DFT results

B in hcp Ru at the symmetric tilt grain boundary with boundary plane (10-11) and rotation axis [1-210], one solute per 0.66 nm² of boundary area; GGA-PBEsol (remark: the same calculation in r2SCAN missed its lab check); minimum segregation energy over all sites, relative to an interstitial site in bulk Ru (negative if bound): -0.54 eV
H impurity at the coincidence-matched Ru(0001)/Ta(110) (bcc) heterointerface, site: most stable interstitial, area per solute: 0.76 nm², matched surface cells: 6:5, rotation: 19.5°, Ta strain: 0.2% and -1.8%; r²SCAN (remark: not checked against measurements; an idealized interface, with no sites tried inside the Ta); segregation energy with respect to the interstitial solute in bulk Ru (negative if bound): -0.63 eV
hydrogen at the coincidence-lattice interface of ruthenium (0001) with the titanium-terminated (111) face of TiN, A = 1.01 nm² per solute, coincidence lattice of 16:13 surface meshes, azimuthal rotation 13.9°, TiN strained by 0.3% and 0.3%; RPBE (remark: not checked against measurements; an idealized interface, with no sites tried inside the TiN); minimum segregation energy over all sites, relative to an interstitial site in bulk Ru (negative if bound): -0.47 eV